a-SiO2 (4.1 OH/nm²), reaction O-H* + Mo(PhEt)2 → O-Mo(PhEt)(PhEt·H)* (Mo(PhEt)2 = bis(ethylbenzene)molybdenum) at a full inhibitor layer of trimethoxy(propyl)silane (bound by Si(nPr)(OMe)3 + H* → SiC5H13O2* + CH4O; 2.8 per nm²), 1.45 nm² cell by r²SCAN+rVV10 (remark: not checked against measurements; one patch of a glass that a learned potential made; the slab has a lower form) -> final-state energy with products adsorbed, relative to reactants at infinite separation 2.37 eV
monoclinic indium gallium zinc oxide (space group No. 10), Os_Ga, Ga and Zn ordered in rows, charge +3, spin 1, about Cs symmetry, nucleus: Zn with 4 O at 1.91 to 2.10 Å, 3.32 Å from the atom with the most spin, mean of 2 alike by PBEsol on HSE06 geometries (remark: the isotropic part lacks core polarization) -> isotropic hyperfine coupling constant of ⁶⁷Zn 4.71 MHz, ⁶⁷Zn anisotropic hyperfine constant b (A∥ = a + 2b) 0.35 MHz
monoclinic hafnium(IV) oxide, N_i-N_i complex, charge +4, Ci symmetry, local vibrational mode: the highest of 5, shared by the defect's N and N by HSE06 at r²SCAN's lattice (remark: its lab check passed, but had no case like this) -> harmonic vibrational frequency 1082 1/cm
LaMo6S8 (space group R-3), r2SCAN structure by HSE06 -> areal ballistic conductance for transport normal to the (0001) plane 0.232 ×10¹⁵ S/m², areal ballistic conductance for transport normal to the (10-10) plane 0.103 ×10¹⁵ S/m², areal ballistic conductance for transport normal to the (11-20) plane 0.102 ×10¹⁵ S/m², areal ballistic conductance for transport normal to the (10-11) plane 0.156 ×10¹⁵ S/m²
splitting of chemisorbed SiClI3 into adsorbed SiI3 and a chlorine adatom on Si-terminated WSi2(112) with the tetragonal structure by harmonic transition-state theory on RPBE//rev-vdW-DF2 (remark: an adsorbate has partly split; the reactant is unbound in this method, so this means little) -> decadic logarithm of the forward rate coefficient in s⁻¹ at 200 °C 8.6, decadic logarithm of the forward rate coefficient in s⁻¹ at 300 °C 9.3, decadic logarithm of the forward rate coefficient in s⁻¹ at 400 °C 9.8
Cl-terminated Si(001)-(2×1) stepped surface whose SB step edges are rebonded, reaction SiH2(g) + Cl* → SiH2Cl* (insertion in a surface bond) at a surface Si atom that is rebonded to a step, 4.73 nm² cell by RPBE//r²SCAN+rVV10 (remark: not checked against measurements; a higher saddle may lie on the way; a structure isn't fully relaxed) -> energy of the transition state above the separated reactants 0.02 eV
zinc-blende SiGe (space group F-43m), Sn on Ge's site next to a vacancy of Si, an ordered alloy, charge -2, atom: Ge with 3 Si at 2.40 to 2.44 Å and 1 Sn at 2.93 Å, 2.2 Å from the defect by PBEsol ΔSCF on r²SCAN geometries (remark: such values missed their lab check; one k-point can split like atoms by about 0.3 eV) -> Ge 2p core-level shift relative to the perfect crystal -1.02 eV
the gas-phase reaction Ir(acac)(CO)2 + H2 → IrH(CO)2 + Hacac, acac: acetylacetonato by ωB97M-V//PBE0-D3(BJ) (remark: not checked against measurements) -> enthalpy change of the reaction at 298 K 183.9 kJ mol⁻¹, reaction Gibbs free energy at 298 K and 1 bar 155 kJ mol⁻¹, reaction Gibbs free energy at 500 K and 1 bar 135 kJ mol⁻¹, reaction Gibbs free energy at 700 K and 1 bar 116 kJ mol⁻¹
prereaction adduct in the vapor-phase silylation NbF5 + SiH2Cl2 → Nb(SiHCl2)F4 + HF, singlet by ωB97M-V//ωB97X-D3(BJ) (remark: not checked against measurements) -> 298 K enthalpy referenced to the isolated reactants -25.4 kJ mol⁻¹
O-precovered Ru(0001) (θ = 0.25 ML, hcp hollows, 2×2 structure), reaction Ru(tmm)(CO)3 → Ru(tmm)(CO)2* + CO* (Ru(tmm)(CO)3 = tricarbonyl(trimethylenemethane)ruthenium), 1.01 nm² cell by RPBE//r²SCAN+rVV10 (remark: r2SCAN+rVV10 missed its lab check on barriers) -> activation energy Ea referenced to the adsorbed state 0.38 eV, saddle-point energy relative to the isolated reactants 0.26 eV
a-Si3N4 slab terminated by NH2 (4.3 nm⁻²) and NH (4.3 nm⁻²), reaction RuO4 → RuO4* (in which the surface's Si-N bond parts) at a full inhibitor layer of acetic acid (bound by AcOH + NH2* → C2H3O2* + NH3; 4.3 per nm²), 1.16 nm² cell by r²SCAN+rVV10 (remark: not checked against measurements; from a constrained structure, not a true saddle; its edge-sharing tetrahedra may be unusually reactive; its electronic state is in doubt; one patch of a glass that a learned potential made; the slab has a lower form) -> saddle-point energy relative to the isolated reactants 3.45 eV, activation energy Ea referenced to the adsorbed state 4.12 eV, shift of the transition-state energy by the inhibitor, inhibited less uninhibited surface, each at its best site 3.05 eV
zinc-blende indium monoantimonide (space group No. 216), B_Sb by HSE06 (remark: a further charge may be stable; this method missed its lab check) -> highest stable charge state 0.00 e, lowest stable charge state q -2 e